Computed values

* germanium dangling bond back-bonded to three O atoms with an F atom added, near the interface of GeO₂ on germanium(001), 3.6 Å into the amorphous GeO2 from interface 2: r2SCAN meta-GGA (remark: one site in one model; shallow levels aren't counted; a lower structure may be missing) stable defect charge state q from VBM to CBM of Ge 0.00 e